Computed values

At the ωB97M-V/SMD//B3LYP-D4 with 12 explicit outer waters level, the acid dissociation equilibrium H2S ⇌ H⁺ + HS⁻ in aqueous solution (ligand, in any protonation state: sulfide) (remark: the method's mean absolute error on like measurements is 1.1 log units) shows a pKa at 25 °C of 5.5 and a standard Gibbs energy of reaction at 25 °C of 31.4 kJ/mol. At the RPBE//r2SCAN+rVV10 level, the etch step (*N)2(*NH)Si(OH) + HCl(g) → (*N)2(*NH)SiCl + H2O(g) (HCl replacing OH) on (0001) face of beta-Si3N4 carrying 6.0 OH and 6.0 NH groups per square nanometer (lateral cell size: 1.50 nm²) (remark: r2SCAN+rVV10 missed its lab check on barriers; a lower path may exist; the surface is metastable, as it has a lower form) shows an activation barrier (from the adsorbed state) of 2.03 eV, a transition-state energy (relative to the separated reactants) of 2.00 eV and a reverse barrier (from the adsorbed products) of 1.71 eV. At the rev-vdW-DF2 level, (CH3)3CN(a) → CH3C(CH2)(CH3)N(a) + H(a) on the Mo(111) facet (remark: not checked against measurements) shows a reaction energy (each species adsorbed separately) of -0.18 eV. At the PBEsol on HSE06 geometries level, Fe_{Zr} in monoclinic ZrO2 (charge +1, spin 5/2, about C1 symmetry, nucleus: Zr with 7 O at 2.04 to 2.29 Å, 3.15 Å from the atom with the most spin) (remark: not checked against measurements; not a gapped ground state in this method) shows a quadrupole coupling eQVzz/h of ⁹¹Zr of -22.1 MHz. According to HSE06+rVV10 on r2SCAN+rVV10 geometries, single Hf atom on free-standing monolayer 1H-MoS2 with one S of the top layer substituted by O (remark: the same calculation in r2SCAN+rVV10 missed its lab check) has an energy relative to the free atom (at the transition state for passing through) of -2.45 eV and an energy relative to an adatom on the pristine sheet (at the transition state for passing through) of 0.19 eV. According to HSE06 on r2SCAN geometries, a Ga atom (bonded to 4 O; 3.27 Å from the defect) at interstitial H (charge +1; as a hydroxyl; nearest metals Ga at 2.4 Å, Zn at 2.4 Å, In at 3.1 Å, Ga at 3.3 Å and Ga at 3.3 Å) in low-density non-crystalline InGaZnO4 (mass density 5.24 g/cm³) (remark: such values missed their lab check; a learned potential made the glass) has a quadrupole coupling C_Q of ⁷¹Ga of -19.2 MHz. At the RPBE on rescaled r2SCAN geometries level, an unsupported (010) film with a thickness of 0.91 nm, made of TiSi (titanium silicide) (Pnma) (5 monolayers) shows a density of states at the Fermi level of 0.342 states/(eV atom). At the ωB97X-D3(BJ) level, gaseous WBr3⁻ (quintet, anion of: tungsten tribromide) shows a Hirshfeld charge on the W atom of 0.08 e, a least positive Hirshfeld charge on one Br atom of -0.37 e, a most positive Hirshfeld charge on one Br atom of -0.34 e, a Hirshfeld spin population on the W atom of 3.51, a lowest Hirshfeld spin population on one Br atom of 0.14 and a highest Hirshfeld spin population on one Br atom of 0.17.